TiNb3O8 (Immm, no. 71), pressure: 8 GPa | PET-OMat-S (machine-learned potential) | V/N 11.5 Å3/atom
ZrSi2 (I4/mmm, no. 139) | DFT-PBE | ΔE_f -0.39 eV atom⁻¹; vs experimental value: ZrSi2 (orthorhombic, Cmcm): formation enthalpy -159.4 kJ/mol (298 K)
HfSn3S7Se (P3m1, no. 156), pressure: 1.5 GPa | DFT (LDA) | computed bandgap energy 0.46 eV
Lu2SbBi (R-3m, no. 166) | DFT (r2SCAN) (remark: doubtful: it includes the strain energy of another functional's geometry) | ΔE_f -1.09 eV atom⁻¹